Calculated properties

Formula & Space group & Case & measured & Method & Remark & E_f [eV] \\
\hline
rhombohedral Al2PAs & R3m & neutral native P interstitial, -1% equibiaxial strain in (0001) ∥ cubic {111}, supercell size: 28 atoms, pure elemental reservoirs & - & rSCAN & doubtful: it includes the strain energy of another functional's geometry & 3.48 \\
B2 MnHg & - & neutral Mn vacancy defect, Mn-rich environment, 32 atoms per supercell & - & DFT (r2SCAN) & doubtful: it includes the strain energy of another functional's geometry & 0.08 \\
trigonal Cd4Se3Te & P3m1 & neutral Se vacancy defect (site 1 of 3), 32-atom cell, chemical potentials of the pure elements & - & MACE-MPA-0 (machine-learned potential) & - & 2.76 \\
Zn6S5Se & P3m1 & neutral Zn vacancy (site 2 of 6), 36-atom cell, from the pure elements & - & optB88-vdW & doubtful: it includes the strain energy of another functional's geometry & 2.80 \\
tetragonal TiVO4 & P-421m & neutral O vacancy defect (next to 2 Ti and 1 V), 24-atom cell, chemical potentials of the pure elements & - & DFT (r2SCAN) & doubtful: it includes the strain energy of another functional's geometry & 3.73 \\
rhombohedral Ge3Si3N8 & R3 & neutral N vacancy defect (next to 1 Ge and 2 Si), 28-atom cell, chemical potentials of the pure elements & - & RPBE & doubtful: it includes the strain energy of another functional's geometry & 3.54 \\
fcc metallic silver & - & neutral monovacancy, 27-atom cell, chemical potentials of the pure elements & Ag (Fm-3m): vacancy formation energy 1.1 eV (average of experimental values) & DFT (r2SCAN) & - & 0.94 \\
rhombohedral silver antimony ditelluride & - & neutral Ag on the Sb site, 28-atom cell, chemical potentials of the pure elements & - & DFT (LDA) & doubtful: it includes the strain energy of another functional's geometry & 0.65 \\
orthorhombic antimony selenide iodide & Pnma & neutral native I interstitial, 24-atom cell, chemical potentials of the pure elements & - & SevenNet-0 (machine-learned potential) & doubtful: it includes the strain energy of another functional's geometry & 1.69 \\
trigonal Zn3SSeTe & P3m1 & neutral Zn on the Te site, 24-atom cell, chemical potentials of the pure elements & - & r²SCAN+D3(BJ) & doubtful: it includes the strain energy of another functional's geometry & 3.51 \\
orthorhombic copper thiogallate & Pmn21 & neutral S vacancy defect (next to 1 Cu and 3 Ga), 32-atom cell, chemical potentials of the pure elements & - & PET-OMAD-S (machine-learned potential) & - & 2.31 \\
trigonal Na3Cl2I & P-3m1 & neutral interstitial H, +2.4% biaxial epitaxial strain on (0001) (ordered-phase indexing), 24-atom simulation cell, elemental phases as reference & - & DFT (LDA) & doubtful: it includes the strain energy of another functional's geometry & 2.00 \\
rhombohedral Cd6ZnS7 & R3 & neutral S vacancy defect (site 3 of 3), 28-atom cell, chemical potentials of the pure elements & - & PBE+D3 & doubtful: it includes the strain energy of another functional's geometry & 2.58 \\
monoclinic ZrTiSe4 & P2/m & neutral Zr on the Ti site, 24-atom cell, chemical potentials of the pure elements & - & MACE-MPA-0 (machine-learned potential) & doubtful: it includes the strain energy of another functional's geometry & -0.41 \\
rhombohedral NiCuAl5 & R3m & neutral Al vacancy defect (site 3 of 5), 28-atom cell, chemical potentials of the pure elements & - & MACE-MPA-0 (machine-learned potential) & - & 0.76 \\
tetragonal Hf2Ge & I4/mcm & neutral Hf on the Ge site, -2% biaxial (001) strain, 24-atom supercell, Ge-rich conditions & - & DFT (LDA) & doubtful: it includes the strain energy of another functional's geometry & 4.48 \\
monoclinic MgZn4O5 & Cm & neutral O vacancy defect (site 3 of 5), 30-atom cell, chemical potentials of the pure elements & - & DFT (r2SCAN) & - & 4.18 \\
trigonal TaMoS3Se & P3m1 & neutral Mo vacancy defect, 24-atom cell, chemical potentials of the pure elements & - & PET-OMAD-S (machine-learned potential) & doubtful: it includes the strain energy of another functional's geometry & 5.57 \\
monoclinic HfGeZrTiO8 & C2 & neutral interstitial Cu, 24-atom cell, chemical potentials of the pure elements & - & LAK & doubtful: it includes the strain energy of another functional's geometry & 5.16 \\
niobium gallium carbide MAX phase & - & neutral C vacancy defect, 32-atom cell, chemical potentials of the pure elements & - & MACE-MPA-0 (machine-learned potential) & - & 2.36 \\
tetragonal Hg2TeSe & P-4m2 & neutral Hg on the Se site, 32-atom cell, chemical potentials of the pure elements & - & DFT-PBEsol & doubtful: it includes the strain energy of another functional's geometry & 1.46 \\
AuInSe2 & - & neutral Au on the Se site (4-fold site) in a sheet, 36-atom cell, chemical potentials of the pure elements & - & DFT-PBEsol & doubtful: it includes the strain energy of another functional's geometry & 2.70 \\
orthorhombic Ti3VO8 & Cmmm & neutral interstitial H, 24-atom cell, chemical potentials of the pure elements & - & DFT-PBEsol & - & -0.30 \\
trigonal RuIr2Si6 & P-3m1 & neutral Ir vacancy defect, 36-atom cell, chemical potentials of the pure elements & - & DFT-PBEsol & - & 2.47 \\
Sc2InAlN4 & Cm & neutral Sc vacancy (site 2 of 2), 32-atom cell, from the pure elements & - & SevenNet-l3i5 (machine-learned potential) & - & 7.11 \\
trigonal Zn4S3Se & P3m1 & neutral Zn vacancy defect (site 2 of 4), 32-atom cell, chemical potentials of the pure elements & - & DFT-PBE & - & 3.61 \\
triclinic In6GaAs7 & P1 & neutral native Ga interstitial, 28-atom cell, chemical potentials of the pure elements & - & DFT (r2SCAN) & doubtful: it includes the strain energy of another functional's geometry & 2.53 \\
monoclinic GeSi15 & Cm & neutral native Ge interstitial, Si-rich environment, 48 atoms per supercell & - & DFT-PBE & doubtful: it includes the strain energy of another functional's geometry & 0.91 \\
rhombohedral ZrTiN2 & R-3m & neutral Zr on the Ti site, 32-atom cell, chemical potentials of the pure elements & - & revTPSS & doubtful: it includes the strain energy of another functional's geometry & -0.12 \\
trigonal CdZn2O3 & P3m1 & neutral Cd vacancy defect (site 2 of 2), 36-atom cell, chemical potentials of the pure elements & - & revPBE & doubtful: it includes the strain energy of another functional's geometry & 4.36 \\
rhombohedral SnSiGe2 & R3m & neutral Sn vacancy defect, 28-atom cell, chemical potentials of the pure elements & - & DFT-PBEsol & doubtful: it includes the strain energy of another functional's geometry & 2.17 \\
tetragonal La2MnSb4 & P-4m2 & neutral Sb vacancy defect (site 2 of 3), 28-atom cell, chemical potentials of the pure elements & - & PET-OMat-S (machine-learned potential) & - & 1.27 \\